{"formula": "zinc-blende GaAs", "sg": "#216", "case": "(Cu_Ga + Si_Ga) complex, charge -1, Cs symmetry, local vibrational mode: the 3rd highest of 3", "xc": "RPBE at r2SCAN's lattice", "harmonic wavenumber (64-site cell, one k-point) [cm-1]": 362}
{"formula": "bare 4H-SiC(11-20)", "case": "Ga atom (in C2H6Ga; bonded to 2 C, and to C of the surface) of reacted GaMe3 (split into C2H6Ga (on C) and CH3 (on Si)), coverage 0.93 per nm²", "xc": "r2SCAN on r2SCAN+rVV10 geometries", "remark": "other products may be lower", "Bader charge of Ga (ground state) [e]": 1.21, "Bader charge of Ga (with the core hole, counting its charge) [e]": 1.37, "adsorbate's gain of Bader electrons with the core hole (which overstates the charge transfer)": 0.47}
{"formula": "indium gallium oxide (amorphous, 1 In per 5 Ga)", "case": "Ga atom (neighbours O at 1.86, 1.88, 1.90, 1.97 and 2.00 Å; nearest metal Ga at 2.85 Å; 5.46 Å from the defect) at an O vacancy (charge +1; the missing O was bonded to 1 In and 2 Ga; nearest metals In at 2.1 Å, Ga at 2.2 Å, Ga at 2.4 Å, Ga at 2.8 Å and Ga at 2.8 Å)", "xc": "r2SCAN meta-GGA", "remark": "a learned potential made the glass; this form is never the stable one in HSE06", "net s spin on the atom (in its PAW sphere) [electrons]": 0.003, "net p spin on the atom (in its PAW sphere) [electrons]": 0.002, "net d spin on the atom (in its PAW sphere) [electrons]": 0.001}
{"formula": "the reaction (CH3)3CNH2* → CH3C(CH2)(CH3)NH2* + H* on Ir(111) precovered with 1.9 (MeCp) per nm²", "case": "1.61 nm² cell", "xc": "rev-vdW-DF2", "remark": "this method missed its lab check on clean surfaces' barriers; any barrier to entering the layer is left out", "energy of the transition state relative to the gas-phase reactant [eV]": -0.41}